PBEsol0+SOC gives BaSrS2O8 in R-3, no. 148 an atomic volume of 14.2 A^3/atom.